Simulation summary

interstitial hydrogen in low-density amorphous InGaZnO<sub>4</sub> (4.75 g/cm³), number of atoms: 168, sample index: 7
functional: DD-PBE0
remark: a learned potential made the glass; not checked against measurements
energy below the CB edge at which the formation energies of the most stable +1 site and the most stable -1 site cross (hydride only for charge -1): -0.01 eV
thermodynamic (+1/-1) level measured downwards from the conduction band minimum, with the site optimized separately for each charge state: 0.53 eV